According to PBEsol on HSE06 geometries, a calcium dopant on an aluminum site (CaAl) in sapphire (Al₂O₃) (charge 0, spin 1/2, about C1 symmetry, nucleus: Al with 6 O at 1.85 to 1.97 Å, 2.85 Å from the atom with the most spin) (remark: the isotropic part lacks core polarization) has a ²⁷Al isotropic hyperfine coupling constant of -9.06 MHz and a b(²⁷Al) = (A∥ − A_iso)/2 of 0.59 MHz.